DFT results

Task: estimate the r2SCAN on HSE06 geometries result for the oxygen self-interstitial neighboring a hafnium substitutional on zirconium (O_i–Hf_Zr) in m-zirconium(IV) oxide (charge -1, spin 1/2, about C1 symmetry, nucleus: Zr with 8 O at 2.07 to 2.33 Å, 2.11 Å from the atom with the most spin) (remark: this charge is never the stable one).
Answer: quadrupole coupling eQVzz/h of ⁹¹Zr 25.0 MHz and net spin on the atom (in its Voronoi cell) -0.017 electrons